Computed values

According to DFT (PBEsol), a neutral strontium-site vacancy in tetragonal SrMg2Rh2 [P4/mbm, No. 127] (30-atom cell) has an electronic DOS in a window of about ±0.4 eV centered on the Fermi energy of 0.728 states/eV per atom. At the PET-OMat-S (machine-learned potential) level, antimony substituting for tin (4-fold site) in monoclinic MgIr2Sn2 [P2/c, No. 13] (1 in 12) shows a substitution energy E_sub of 0.18 eV. At the DFT (PBEsol) level, a neutral indium-site vacancy (site 1 of 5) in monoclinic In5AlP5As [Pm, No. 6] (24-atom cell, from the pure elements) shows a defect formation energy of 3.03 eV. At the DFT (PBEsol) level, In substituting for Ge in Ru4GeSi3 [P4/mmm] (1 in 4) shows an electronic DOS in a window of about ±0.4 eV centered on the Fermi energy of 0.221 states/eV per atom.